Zn4P6N12O in I-43m, No. 217, substitutional Ga impurity at the Zn site (Ga(Zn)), 1 in 8
functional: r2SCAN+D3(BJ)-ATM
net spin magnetic moment per cell: 1 μB
maximum local spin moment: 0.195 μB

YFBr2, neutral vacant Y site (Va(Y)) in a sheet, 36-atom cell
functional: r2SCAN meta-GGA
net spin magnetic moment per cell: 1 μB
maximum local spin moment: 0.197 μB

MgTe in R3m, In substituting for Mg (site 1 of 3), 1 in 21
functional: PBEsol+D3
remark: doubtful: the moment doesn't fit the electron count, so bands are partly filled on this k-mesh
net spin magnetic moment per cell: 0.750 μB
maximum local spin moment: 0.202 μB

In5Al3N8 in Pm, No. 6, neutral vacant In site (Va(In)) (site 1 of 4), 32-atom cell
functional: DFT (PBEsol)
net spin magnetic moment per cell: 3 μB
maximum local spin moment: 0.515 μB

BaLaNO in Pmc2_1, No. 26, neutral vacant La site (Va(La)), 32-atom cell
functional: r2SCAN meta-GGA
net spin magnetic moment per cell: 3 μB
maximum local spin moment: 0.645 μB

CdSnZn2Te4 in I-4, No. 82, substitutional Ga impurity at the Cd site (Ga(Cd)), 1 in 4
functional: r2SCAN+rVV10
remark: doubtful
net spin magnetic moment per cell: 0.500 μB
maximum local spin moment: 0.122 μB

CaGe2O5 in Pbam, No. 55, substitutional H impurity at the O site (H(O)) (site 1 of 4), 1 in 20
functional: r2SCAN meta-GGA
net spin magnetic moment per cell: 1 μB
maximum local spin moment: 0.279 μB

pyrochlore Ca2Nb2O7, substitutional Cr impurity at the Nb site (Cr(Nb)), 1 in 8
functional: DFT (PBEsol)
net spin magnetic moment per cell: 1 μB
maximum local spin moment: 1.032 μB

VNbO4 in Cm, neutral V vacancy (5-fold site), 36-atom cell
functional: HISS
net spin magnetic moment per cell: 7 μB
maximum local spin moment: 1.518 μB

monoclinic InNbO4, substitutional Mo impurity at the In site (Mo(In)), 1 in 4
functional: r2SCAN+rVV10
net spin magnetic moment per cell: 3 μB
maximum local spin moment: 1.853 μB

RbNiC2N2Br in I4/mmm, No. 139, neutral vacant Rb site (Va(Rb)), 28-atom cell
functional: DFT (PBEsol)
net spin magnetic moment per cell: 3 μB
maximum local spin moment: 1.223 μB

In3Al3B2N8 in Cmm2, No. 35, neutral vacant Al site (Va(Al)) (site 2 of 2), 32-atom cell
functional: r2SCAN+D3(BJ)
net spin magnetic moment per cell: 3 μB
maximum local spin moment: 0.449 μB